Computed values

PBE gives GaInTeSe in Ima2 (remark: doubtful: it includes the strain energy of another functional's geometry) a formation energy per atom of -0.38 eV/atom.
PBE predicts that GaAl$_{2}$P$_{3}$ in Cc has a formation energy per atom of -0.56 eV/atom.